crystal  system  theory  remark  result
hydroxylated (-111) face of monoclinic-phase HfO2 bearing 2.3 terminal and 2.3 bridging OH groups per square nanometer  C atom (bonded to O and Cr; one of 5 alike) of intact adsorbed Cr(CO)6, coverage 0.76 per nm²  HSE06 ΔSCF on r2SCAN+rVV10 geometries  not checked against measurements; a bond of the surface opens; less sure, as electrons probably drifted into a level that the hole pulls down  change in carbon 1s binding energy from that of carbon bonded to oxygen and chromium in Cr(CO)6 vapor -1.63 eV
SiO2(101) (α-cristobalite, 4.9 NH2/nm²)  band of the rock of NH2 bonded to Hf and Si (one mode per cell) at the reacting site after the step N-H* + Hf(NEtMe)4 → N-Hf(NEtMe)3* + HNEtMe, 1.6 nm² cell  rev-vdW-DF2  such values missed their lab check in r2SCAN+rVV10; one of several forms of this termination; the product may have lower forms; less sure, as it couples to atoms that were held  harmonic vibrational wavenumber ν̃ 490 cm^-1